Calculations on RuCo2Ni intermetallic (Cm, no. 8) (sheared by +2.25% between the [100] and [010] axes) with DFT-PBEsol (remark: doubtful) yield a magnetic moment of 0.7 Bohr magnetons per atom.
With DFT-PBEsol, we obtain for corundum-type Mg4Ta2O9 (P-3c1) (+2% biaxial strain in the (11-20) plane, other dimensions held) (remark: doubtful) a hole conductivity effective mass (directional harmonic mean) of 1.254 m_0.
Calculations on C6H3I3 (C2/c, no. 15) with HSE06+D3 yield a cell volume per atom of 20 Å³/atom.
With MEAM (force field), we obtain for NiFe3 intermetallic (R-3m, no. 166) a cell volume per atom of 12 Å³/atom.